Computed values

Q: What does LDA give for TaSiC2 (P3m1) (remark: doubtful: it includes the strain energy of another functional's geometry)?
A: The formation enthalpy is 0.39 eV per atom.